* TiF4 (space group P21/c): r2SCAN+rVV10 c_v at 298 K 0.799 J g⁻¹ K⁻¹
* AgCuGa2O4 (space group P-6m2, hexagonal): DFT-r2SCAN c_v at 298 K 0.415 J g⁻¹ K⁻¹
* Mn(AsF6)2 (space group P-1): r2SCAN+U+rVV10 c_v at 298 K 0.669 J g⁻¹ K⁻¹
* Gd4O12Zr3 (space group P1, triclinic): DFT-r2SCAN c_v at 298 K 0.345 J g⁻¹ K⁻¹
* CaLa2O6Zr (space group R3, rhombohedral): DFT-r2SCAN c_v at 298 K 0.408 J g⁻¹ K⁻¹
* AgGaSe4Si (space group I-4, tetragonal): r2SCAN+rVV10 c_v at 298 K 0.309 J g⁻¹ K⁻¹
* HfNa8Sb4 (space group Fd-3m, cubic): r2SCAN+rVV10 c_v at 298 K 0.369 J g⁻¹ K⁻¹
* O7P2V (space group P21, monoclinic): r2SCAN+U c_v at 298 K 0.688 J g⁻¹ K⁻¹
* ScOI (space group C2/m): r2SCAN+rVV10 c_v at 298 K 0.336 J g⁻¹ K⁻¹
* C6LaN9 (space group Cmcm, orthorhombic): DFT-r2SCAN c_v at 298 K 0.745 J g⁻¹ K⁻¹
* AsBaMn2P (space group I4mm, tetragonal): DFT-r2SCAN c_v at 298 K 0.332 J g⁻¹ K⁻¹
* Ni2O4Sr (space group P21/m, monoclinic): r2SCAN+U c_v at 298 K 0.498 J g⁻¹ K⁻¹
* MnIn2Zr2S6 (space group C2/m): DFT-r2SCAN c_v at 298 K 0.389 J g⁻¹ K⁻¹
* Ca2O4Sn (space group Imma, orthorhombic): DFT-r2SCAN c_v at 298 K 0.528 J g⁻¹ K⁻¹
* maleevite (B2BaO8Si2): DFT-r2SCAN c_v at 298 K 0.544 J g⁻¹ K⁻¹
* A-site-ordered spinel Cr4FeLiO8: r2SCAN+U c_v at 298 K 0.622 J g⁻¹ K⁻¹